DFT-PBEsol predicts that tetragonal Zr5Fe4Rh [P4/mmm] has a vt (polycrystal) of 2.542 km s⁻¹ and a Debye temperature (elastic) of 340.1 K. DFT-PBEsol gives monoclinic ZrSnGeSiO8 [Pm] a vt (polycrystal) of 4.472 km s⁻¹ and a Debye temperature (elastic) of 677.2 K. DFT-PBEsol gives Ca3MnGa3Ge2 [P-62m] a vt (polycrystal) of 3.046 km s⁻¹ and a Debye temperature (elastic) of 370.6 K. PET-OMat-S (machine-learned potential) gives monoclinic Y2Ag2TeS3 [Cm] a vt (polycrystal) of 2.170 km s⁻¹ and a Debye temperature (elastic) of 250.9 K. PET-MAD-S 1.6 (machine-learned potential) predicts that triclinic KNa2YBr3Cl3 [P1] has a vt (polycrystal) of 1.514 km s⁻¹ and a Debye temperature (elastic) of 161.2 K. MACE-MPA-0+D3(BJ) (machine-learned potential) gives triclinic Mg2Zn3S3O2 [P1] a vt (polycrystal) of 2.699 km s⁻¹ and a Debye temperature (elastic) of 354.8 K. PET-OMat-S+D3(BJ) (machine-learned potential) gives monoclinic RbPt2Se2S [C2/m] a vt (polycrystal) of 1.415 km s⁻¹ and a Debye temperature (elastic) of 160.7 K. PET-OMat-S (machine-learned potential) predicts that tetragonal PtAuPdCu3 [I4/mmm] has a vt (polycrystal) of 1.812 km s⁻¹ and a Debye temperature (elastic) of 252.1 K.